First-principles data

amorphous InGaZnO4 (cooled at 3 K/ps), O atom (bonded to 3 In and 1 Zn; 3.50 Å from the defect) at an O vacancy holding two H (charge +2; as one H on metal and a hydroxyl; the missing O was bonded to 2 In and 1 Ga; nearest metals Ga at 1.9 Å, In at 2.0 Å, In at 2.3 Å, Ga at 3.3 Å and Zn at 3.6 Å)
functional: DFT (r2SCAN)
remark: such values missed their lab check; a learned potential made the glass; the sign means little, as η is near 1
oxygen-17 quadrupolar coupling C_Q: 2.64 MHz
electric field gradient asymmetry parameter: 0.91